{"compound": "gaseous ScMe3", "system": "name: trimethylscandium", "method": "binary-encounter-Bethe (BEB) theory on Hartree-Fock orbitals with an ωB97M-V threshold", "remark": "not checked against measurements; Hartree-Fock's electronic state may differ from DFT's", "electron-impact ionization rate coefficient (Maxwellian electrons, kT = 2 eV) [m³/s]": 5.7e-16, "electron-impact ionization rate coefficient (Maxwellian electrons, kT = 3 eV) [m³/s]": 4e-15, "electron-impact ionization rate coefficient (Maxwellian electrons, kT = 5 eV) [m³/s]": 2.3e-14, "electron-impact ionization rate coefficient (Maxwellian electrons, kT = 10 eV) [m³/s]": 1.1e-13}